First-principles data

| compound | case | method | remark | absolute IR intensity A per cell (E ∥ surface, both directions summed) [km/mol] |
|---|---|---|---|---|
| low-cristobalite SiO2(101) (single-silanol coverage: 4.9 nm⁻²) | band of the antisymmetric Hf-Cl stretch of Cl bonded to Hf (the lower in wavenumber of 2 such; one mode per cell) at the reacting site after the step Hf-O-H* + HfCl4 → Hf-O-HfCl3* + HCl (earlier: HfCl4 binds at O-H and loses Cl as HCl, then H2O replaces the grafted group's Cl with OH, releasing HCl (three times)), cell area 1.6 nm² | GGA-PBEsol | not checked against measurements; the product may have lower forms; less sure, as it couples to atoms that were held; rough, from few k-points | 46 |